Computed values

amorphous SiO₂ with 4.1×10¹⁴ OH/cm², MoO2Br2 adsorbed on a full inhibitor layer of (dimethylamino)trimethylsilane (bound by SiMe3(NMe2) + H* → SiC3H9* + C2H7N; 2.8 per nm²), less one molecule per cell,, 1.45 nm² cell; r2SCAN+rVV10 (remark: not checked against measurements; one patch of a glass that a learned potential made; the slab has a lower form); adsorption energy for molecular (undissociated) adsorption, negative if favourable: -0.55 eV